{"compound": "strontium nickel silicide (SrNiSi3)", "space_group": "I4mm", "method": "r2SCAN with the coupling to phonons", "Sommerfeld coefficient γ in r2SCAN, with any correction for spin-orbit coupling [mJ/(mol K²)]": 5.36}
{"compound": "calcium bismuth telluride (CaBi2Te4)", "space_group": "R-3m", "system": "(0001) facet", "method": "r2SCAN+rVV10", "surface energy [J/m2]": 0.15}
{"compound": "Li2PbGeS4", "space_group": "I-42m", "system": "temperature: 300", "method": "DFT (PBEsol)", "lattice thermal conductivity along c at 300 K by the Boltzmann equation in PBEsol [W/(m K)]": 0.82}
{"compound": "Tm", "space_group": "R-3m", "method": "r2SCAN meta-GGA", "remark": "4f moments left out", "largest atomic moment [μB]": 0.26, "magnetisation [T]": 0.00, "size of the spin polarisation at Fermi level [%]": 0.00, "lead of parallel spins over the best other order [meV per magnetic atom]": -32, "experimental value": "Tm (hexagonal, P63/mmc): ordered moment = 7 μB (for Tm, neutron diffraction); Tm (phase not stated): saturation magnetisation = 2.7 T (4 K)"}